Q: What does DFT (PBEsol) give for a wurtzite cadmium selenide(10-10) slab (11.4 Å thick) (remark: doubtful: it includes the strain energy of another functional's geometry)?
A: The surface formation energy is 0.30 J/m².

Q: What does DFT (LDA) give for the (100) surface of Ru2IrCo in I4/mmm (3.7 Å film) (remark: doubtful: it includes the strain energy of another functional's geometry)?
A: The surface formation energy is 3.56 J/m².

Q: What does DFT (r2SCAN) give for the (11-20) surface of Ga2PAs in R3m (3.9 Å film) (remark: doubtful: it includes the strain energy of another functional's geometry)?
A: The surface formation energy is 0.62 J/m².

Task: estimate the DFT (r2SCAN) result for a cubic indium arsenide(110) slab in F-43m, No. 216 (8.8 Å thick) (remark: doubtful: it includes the strain energy of another functional's geometry).
Answer: surface formation energy 0.56 J/m²
In experiments on it, the surface energy is 0.43 J/m² (single crystal, (110) face, indentation).

Task: estimate the AM05 result for a (010)-oriented surface of W<sub>3</sub>Ag<sub>2</sub> intermetallic in Fmmm, No. 69 (6.7 Å thick) (remark: doubtful: it includes the strain energy of another functional's geometry).
Answer: surface formation energy 2.45 J/m²

Task: estimate the DFT (PBE) result for a (010)-oriented surface of NbMo<sub>5</sub> intermetallic in Cmmm, No. 65 (6.7 Å thick) (remark: doubtful: it includes the strain energy of another functional's geometry).
Answer: surface formation energy 2.99 J/m²

Task: estimate the DFT (PBEsol) result for a FeSbS(010) slab in P2<sub>1</sub>/c, No. 14 (5.8 Å thick) (remark: doubtful).
Answer: surface formation energy 1.18 J/m²

Q: What does PBE+D3(BJ) give for a 2H-gallium arsenide(10-10) slab (13.8 Å thick) (remark: doubtful: it includes the strain energy of another functional's geometry)?
A: The surface formation energy is 0.73 J/m².
Measurements on GaAs (F-43m) find a surface energy of 0.87 J/m² ((110) face, fracture energy, fracture experiments).

Q: What does DFT (PBEsol) give for an ordered Sc<sub>0.5</sub>In<sub>0.5</sub>N(110) slab in P4/mmm, No. 123 (11.4 Å thick)?
A: The surface formation energy is 1.04 J/m².

Q: What does PET-OMat-S (machine-learned potential) give for a (001)-oriented surface of PtGe<sub>2</sub> (platinum digermanide) in Pnnm, No. 58 (5.8 Å thick)?
A: The surface formation energy is 0.85 J/m².

Q: What does DFT (LDA) give for a (11-20)-oriented surface of Al<sub>2</sub>CO (aluminum monoxycarbide) in P-6m2, No. 187 (5.1 Å thick)?
A: The surface formation energy is 1.54 J/m².

Task: estimate the revPBE result for the (110) surface of CdO in Fm-3m (11.7 Å film) (remark: doubtful: it includes the strain energy of another functional's geometry).
Answer: surface formation energy 0.96 J/m²
In the lab, CdO (Fm-3m) shows a mean surface energy of 0.5 J/m² (rough surface enthalpy from heat of dissolution of powder, heat of solution calorimetry).

Q: What does MEAM (force field) give for a γ-titanium aluminide(101) slab (4.6 Å thick)?
A: The surface formation energy is 1.36 J/m².

Q: What does PET-MAD-S 1.6 (machine-learned potential) give for a (11-20)-oriented surface of InAu<sub>2</sub>Bi intermetallic in P-6m2, No. 187 (4.4 Å thick)?
A: The surface formation energy is 0.58 J/m².

Task: estimate the DFT (PBEsol) result for the (100) surface of ZrTiO4 in I-4m2 (7.8 Å film).
Answer: surface formation energy 0.69 J/m²

Q: What does PBE+D3(BJ) give for a (111)-oriented surface of Mg<sub>3</sub>Bi intermetallic in Pm-3m, No. 221 (13.2 Å thick) (remark: doubtful: it includes the strain energy of another functional's geometry)?
A: The surface formation energy is 0.68 J/m².